When Ag5NiRh4 (P3m1, no. 156) is calculated with DFT (PBEsol) (remark: doubtful), the magnetization M is 0.1 μB per atom. We ran DFT (PBEsol) on TlYSeTe (P-6m2, no. 187) and found that its calculated band gap is 0.7 eV.